DFT results

Task: estimate the HSE06 on r²SCAN geometries result for an O vacancy holding one H (charge 0; as H on metal; the missing O was bonded to 2 Ga and 2 Zn; nearest metals Ga at 1.7 Å, Zn at 2.5 Å, Ga at 2.9 Å, In at 3.3 Å and Zn at 3.5 Å) in low-density amorphous InGaZnO4 (5.24 g/cm³) (remark: not checked against measurements; a learned potential made the glass; this form is never the stable one in HSE06).
Answer: rms width of the whole ESR spectrum from In, Ga and H hyperfine coupling 602.5 mT, standard deviation of the full EPR spectrum due to In, Ga and H hyperfine splittings excluding the largest-contributing nucleus 8.6 mT and spin participation number divided by the number of atoms in the cell (N ≈ 170) 0.022